Computed values

## Ru-substituting Cu at the [001] symmetric tilt Σ5 (310) grain boundary in CsCl-type RuAl, one segregated atom for every 0.84 nm² of boundary
PBEsol results
remark: not checked against measurements
ΔE_seg for the lowest-energy segregation site, bulk RuAl substitutional reference (negative = attractive): 0.00 eV